Computed values

| compound | symmetry | system | method | remark | migration barrier for 3D diffusion without ZPE correction [eV] | E_m for 3D diffusion (incl. r2SCAN ZPE) [eV] |
|---|---|---|---|---|---|---|
| W | Pm3̄n | carbon interstitial migration | PBEsol on rescaled r2SCAN geometries | the same calculation in r2SCAN missed its lab check on diffusivities | 0.80 | 0.78 |